Calculated properties

## a rearranged form of bare monoclinic HfO2(001), after adsorbing 11.4 HF per nm², 1.05 nm² cell
HSE06//r²SCAN+rVV10 results
remark: a rebuilt layer, which a real surface needn't reach
ΔV_vac relative to the unmodified surface, referenced to the bulk-like potential in the slab interior: -1.04 eV